DFT results

[SevenNet-0 (machine-learned potential)] YRu2Cd3 [P6/mmm]: cell volume per atom = 20.5 A^3/atom